Calculated properties

Q: What does r²SCAN give for BaAlSn (P$\bar{6}$m2)?
A: The mean atomic volume is 32.6 Å³/atom.

Task: estimate the HSE06+D3(BJ) result for LiSeS$_{7}$ (Cm) (remark: without LO-TO splitting).
Answer: ω$_{max}$(Γ) 728 cm-1